gas-phase dissociative electron attachment e⁻ + FeCpMe(CO) → FeMe(CO) + Cp⁻ by r2SCAN-D4//ωB97X-D3(BJ) (remark: not checked against measurements) → thermodynamic threshold energy at 0 K 1.50 eV
MeNH2 adsorbed on Si(111), with one H on each top Si atom, molecular adsorption, coverage 0.87 nm⁻² by RPA+rSE@PBEsol//r2SCAN+rVV10 (remark: not checked against measurements) → electronic adsorption energy ΔE$_{ads}$, exothermic negative -0.23 eV
tungsten carbide (P$\bar{6}$m2), random distribution of O on the C sublattice, defect-to-lattice-site ratio 11.8:100, corresponding to 24% of the carbon positions by LDA on PBEsol geometries → electronic density of states at the Fermi energy, N(E$_{F}$) 0.35 states/(eV atom)
amorphous In-Ga-Zn oxide (In:Ga:Zn = 10:1:1), In atom (with a share of the trapped electrons; neighbours O at 2.13, 2.15, 2.18 and 2.59 Å; nearest metal In at 2.91 Å; 4.44 Å from the defect) at interstitial H (charge -1; as a hydroxyl; nearest metals Ga at 2.4 Å, In at 2.4 Å, Zn at 2.6 Å, In at 2.8 Å and In at 3.1 Å) by LAK on r2SCAN geometries (remark: such values missed their lab check, which had only other elements; a learned potential made the glass; metals trap two of the electrons, and in HSE06 such forms are almost never as stable as charge +1; includes a lasting rearrangement of the glass) → nuclear quadrupole interaction constant C_Q(¹¹⁵In) -267 MHz, quadrupolar asymmetry 0.32